First-principles data

MACE-MPA-0 (machine-learned potential) predicts that rhombohedral SnCu2GeO6 (#146) has a lowest zone-center optical phonon frequency (negative if imaginary) of 109.9 cm^-1.
PET-OMat-S (machine-learned potential) gives TiMoRe2 (Fm-3m) a lowest zone-center optical phonon frequency (negative if imaginary) of 170.2 cm^-1.
PET-OMat-S (machine-learned potential) predicts that InSc4N5 (R-3m) has a lowest zone-center optical phonon frequency (negative if imaginary) of 94.47 cm^-1.
PBE predicts that CsO3Br (R3m) has a lowest zone-center optical phonon frequency (negative if imaginary) of 56.11 cm^-1.
r2SCAN gives trigonal Ga2BaH2 (#164) (-3% axial strain in the [0001] direction) a lowest zone-center optical phonon frequency (negative if imaginary) of 105.4 cm^-1.
PBE predicts that SiGe (Pmma) has a lowest zone-center optical phonon frequency (negative if imaginary) of 98.96 cm^-1.
SevenNet-0 (machine-learned potential) gives monoclinic BiGaMg10 (#5) a lowest zone-center optical phonon frequency (negative if imaginary) of 41.58 cm^-1.
GFN1-xTB (tight binding) gives monoclinic Ni4GeSi3 (#4) (remark: doubtful: it relaxed to a cell whose proportions differ from the given one's by over 8%) a lowest zone-center optical phonon frequency (negative if imaginary) of 72.07 cm^-1.
MACE-MPA-0 (machine-learned potential) gives monoclinic Pb3CdTeSe3 (#8) (at the lattice parameters of Pb3GeTeSe3) a lowest zone-center optical phonon frequency (negative if imaginary) of 20.57 cm^-1.
SevenNet-l3i5+D3(BJ) (machine-learned potential) gives ZnB2I8 (P-3m1) a lowest zone-center optical phonon frequency (negative if imaginary) of -42.84 cm^-1.
SevenNet-l3i5 (machine-learned potential) predicts that ScPb2TaO6 (Pmm2) has a lowest zone-center optical phonon frequency (negative if imaginary) of -65.24 cm^-1.
PET-OMat-S (machine-learned potential) predicts that cubic NiMn3 (#221) has a lowest zone-center optical phonon frequency (negative if imaginary) of 172.8 cm^-1.